Calculated properties

Compound; Symmetry; Theory; Remark; Result
clinopyroxene ZnSiO3; C2/c; r2SCAN; -; calculated E_g (direct) 4.34 eV
Gd3O4Br; P4/mmm, no. 123; r2SCAN+rVV10; the magnetic order is undecided; magnetic moment 0.88 Bohr magnetons per atom